r²SCAN gives an unsupported 0.7-nm-thick nanosheet with (110) faces, made of cubic Nb (Im-3m) (3-atomic-layer slab, ordered H adsorption on the top side at a coverage of 6.4 × 10¹⁴ atoms/cm²) a height of H above the film's highest atom of 1.06 Å and a shortest distance from adsorbed H to Nb of 2.06 Å.